DFT results

LaCuPdIn [R3m, no. 160], on the lattice of LaPtPdIn by r2SCAN meta-GGA → ρ(300 K) 46 μΩ·cm
Zr3PtGa5 [P-62m, no. 189] by r2SCAN meta-GGA → ρ(300 K) 127 μΩ·cm
Ti4NiZn [P4/mmm] by DFT (PBEsol) → ρ(300 K) 47 μΩ·cm
Ti2AuB2 [Cmmm, no. 65] by r2SCAN meta-GGA → ρ(300 K) 18 μΩ·cm